{"formula": "Mo₃CuTe₆", "sg": "P3m1", "xc": "r2SCAN+rVV10", "density ρ [g/cm³]": 7.66, "formation energy ΔEcp relative to the most competing phases [meV per atom]": 156, "atomization energy per atom [eV per atom]": 3.84, "N(EF) [per eV per atom]": 0.37}
{"formula": "Y₂CI₂", "sg": "P3̄c1", "xc": "rev-vdW-DF2", "density ρ [g/cm³]": 5.38, "formation energy ΔEcp relative to the most competing phases [meV per atom]": 7}
{"formula": "PdMg₃", "sg": "P6₃/mmc", "xc": "DFT-r2SCAN", "density ρ [g/cm³]": 3.84, "formation energy ΔEcp relative to the most competing phases [meV per atom]": 26, "atomization energy per atom [eV per atom]": 2.70, "N(EF) [per eV per atom]": 0.46}
{"formula": "PbTlHf₄B₆", "sg": "P3m1", "xc": "DFT-r2SCAN", "density ρ [g/cm³]": 12.11, "atomization energy per atom [eV per atom]": 6.40, "N(EF) [per eV per atom]": 0.215}